Computed values

DFT (r2SCAN) predicts that Cs2Rb2Au2AsP in Pm (remark: doubtful) has a CBM effective mass of 0.48 m₀.
TASK predicts that KBeSb in P63/mmc has a CBM effective mass of 0.51 m₀.